Calculated properties

r2SCAN predicts that diffusion of the Si self-interstitial along the coincidence interface of C54 TiSi2(001) with N-terminated wurtzite AlN(000-1) (matched at 4:9 surface cells, rotated by 0.1°, AlN strained by 2.5% and 1.9%, with a the shortest axis and c the longest) (remark: this method missed its lab check; an idealized interface) has a segregation energy from the same defect in bulk TiSi2 (negative if bound) of -2.94 eV.

r2SCAN gives diffusion of the pair of substitutional Mg and a vacancy on Ti sites along the (011) twin boundary in C54 TiSi2 (with a the shortest axis and c the longest) (remark: not checked against measurements) a segregation energy from the same defect in bulk TiSi2 (negative if bound) of -1.25 eV.

RPBE gives diffusion of the pair of substitutional S and a vacancy on Si sites along the coincidence interface of C54 TiSi2(001) with Ru(0001) (matched at 1:3 surface cells, rotated by 29.9°, Ru strained by 2% and 1.4%, with a the shortest axis and c the longest) (remark: the same calculation in r2SCAN missed its lab check; an idealized interface) a segregation energy from the same defect in bulk TiSi2 (negative if bound) of -0.28 eV.